Computed values

Formula, System, Theory, Vertical IE [eV]
gaseous ZnEtI, name: ethyliodozinc, B2GP-PLYP-D3(BJ)//ωB97X-D3(BJ), 9.44